Calculated properties

[r2SCAN] YHfGe2N5 in P21/m, monoclinic: density ρ = 7.40 g/cc, energy relative to the most stable decomposition products = 103 meV atom⁻¹, crystal binding energy relative to isolated atoms = 5.60 eV atom⁻¹
[r²SCAN+rVV10] FeHfNS2 in P3m1, trigonal: maximum magnetic moment on an individual atom = 3.13 μ_B, spontaneous magnetization = 0.00 T, energetic preference for ferromagnetism over the lowest-lying alternative ordering = -394 meV per magnetic atom
[r²SCAN+D4] Bi2AsS2 in C2/m, monoclinic: total magnetic moment per atom = 0.00 μB/atom
[r²SCAN+rVV10] MoOCl2 in Immm, orthorhombic: total magnetic moment per atom = 0.00 μB/atom